Calculated properties

[HSE06] 3C-SiC in F-43m, Ni on Si's site, 3C polytype, charge 0, spin 1, about Cs symmetry, nucleus: Si with 4 C at 1.88 to 1.90 Å, 3.09 Å from the atom with the most spin (remark: the isotropic part lacks core polarization): isotropic part of the ²⁹Si hyperfine tensor = -7.70 MHz, axial component b of the ²⁹Si hyperfine tensor (A∥ = a + 2b) = 0.30 MHz
[DD-RSH-CAM] luzonite Ga3AlAs4 in P-43m, Br on As's site, an ordered alloy: closest bromine–aluminum distance, charge state +2 = 2.57 Å, distance of the Br atom from the lattice site, charge +2 = 0.04 Å, closest bromine–aluminum distance, charge state 0 = 2.50 Å, distance of the Br atom from the lattice site, charge 0 = 0.06 Å
[r2SCAN] In₂O₃ with an amorphous structure, In atom (bonded to 6 O at 2.11 to 2.29 Å), quenched, defect-free, sample ID 5 (remark: such values missed their lab check, which had only other elements; a learned potential made the glass): ¹¹⁵In NMR quadrupolar coupling parameter C_Q = 138 MHz, EFG asymmetry parameter η = 0.68
[r2SCAN] amorphous In-Ga-Zn oxide (In:Ga:Zn = 2:3:1), 36 Ga atoms, defect-free, quenched sample 8 (remark: not checked against measurements; a learned potential made the glass): mean Ga 1s core-level binding-energy shift in the initial-state approximation for the 20 sites bonded to 4 O, with respect to the mean of all Ga sites = -0.01 eV, mean Ga 1s core-level binding-energy shift in the initial-state approximation for the 16 sites bonded to 5 O, with respect to the mean of all Ga sites = 0.02 eV
[PBEsol on rescaled r2SCAN geometries] Al in Fm-3m, interstitial He, another low site, He next to 4 Al, 1.72 Å from the nearest ideal Al site (remark: not checked against measurements): ΔE without ZPE vs. the lowest-energy r2SCAN site (He next to 6 Al) = 0.17 eV
[r2SCAN on HSE06 geometries] zinc oxide, magnesium–silver defect pair (MgZn–AgZn), charge +1, spin 1, about C1 symmetry, nucleus: O with 3 Zn at 2.02 to 2.03 Å and 1 Ag at 2.13 Å, 2.13 Å from the atom with the most spin, mean of 2 alike: ¹⁷O CQ = -4.72 MHz, integrated spin magnetization in the atom's Voronoi volume = 0.304 electrons
[PBEsol on rescaled r2SCAN geometries] zirconium nitride in Fm3̄m, cubic, one S atom captured by the Zr monovacancy, relative to the defect-free crystal, S adjacent to 1 N, H₂S as S source and H₂ as by-product, pure Zr as reservoir for the removed Zr (remark: not checked against measurements): solution energy E_sol excluding zero-point energy = 6.41 eV, solution energy including r2SCAN zero-point energy = 6.33 eV
[HSE06] o-hafnium oxide in Pca2₁, orthorhombic, tantalum–aluminum defect pair (TaHf–AlHf), charge +1, spin 1/2, about C1 symmetry, nucleus: Ta with 7 O at 1.93 to 2.26 Å, part of the defect, 4.19 Å from the atom with the most spin (remark: the electron may be partly the host's own): integrated spin magnetization in the atom's Voronoi volume = 0.000 electrons